[RPBE//r2SCAN+rVV10] amorphous SiO2 with a surface OH concentration of 4.1 × 10¹⁴ cm⁻², etch step (*O)2SiF2 + H(g) → (*O)SiF2• + *OH (H• breaking the Si-O back bond, from the O side; once the site has reacted with 1 HF), at a site with one Si that starts bonded to F at 1.57, F at 1.58, O at 1.60 and O at 1.61 Å, whose 1.61 Å bond breaks, 1.45 nm² cell (remark: r2SCAN+rVV10 missed its lab check on barriers; a lower path may exist; one patch of a glass that a learned potential made; one site of one small amorphous model; semilocal DFT tends to lower or remove radicals' barriers; the surface is metastable, as it has a lower form): activation barrier (from the adsorbed state) = 1.39 eV, transition-state energy (relative to the separated reactants) = 1.45 eV, reverse barrier = 1.15 eV, overall barrier (largest rise from any state to a later one) = 1.45 eV
[HSE06-D3(BJ)//r2SCAN+rVV10] amorphous Si3N4 film surface with NH2 and NH site densities of 4.3 and 4.3 nm⁻², respectively, reaction C2H3O2* + H2O → AcOH + OH* at a full inhibitor layer of acetic acid (bound by AcOH + NH2* → C2H3O2* + NH3; 4.3 per nm²), 1.16 nm² cell (remark: r2SCAN+rVV10 missed its lab check on layers' densities and losses; its edge-sharing tetrahedra may be unusually reactive; one patch of a glass that a learned potential made; the saddle covers only part of the step; the slab has a lower form; the top comes before the co-reactant splits): activation barrier (from the adsorbed state) = 0.98 eV, transition-state energy (relative to the separated reactants) = 0.41 eV
[HSE06-D3(BJ)//r2SCAN+rVV10 with a ωB97M-V cluster correction] 2×1-reconstructed Si(001), otherwise Br-terminated, reaction Si2H6(g) → Si2H5* + H* (dissociative adsorption) at the two atoms of one dimer (bare Si and bare Si), 2.36 nm² cell (remark: r2SCAN+rVV10 missed its lab check on barriers): activation barrier (from the adsorbed state) = 0.29 eV, transition-state energy (relative to the separated reactants) = -0.44 eV, reverse barrier = 2.07 eV, overall barrier (largest rise from any state to a later one) = 0.29 eV
[rev-vdW-DF2//r2SCAN+rVV10] H-terminated Si0.5Ge0.5(100)-(2×1) with one H per dimer atom, etch step (*Si)2(*SiH)Ge(OH) + H2O(g) → (*Si)(*SiH)Ge(OH)2 + *SiH (H2O breaking the Ge-Si back bond), at the Ge that starts bonded to O at 1.81, Si at 2.40, Si at 2.42 and Si at 2.46 Å, whose 2.42 Å bond breaks, 1.22 nm² cell (remark: r2SCAN+rVV10 missed its lab check on barriers; one random arrangement of the alloy): activation barrier (from the adsorbed state) = 1.70 eV, transition-state energy (relative to the separated reactants) = 1.24 eV, reverse barrier = 0.94 eV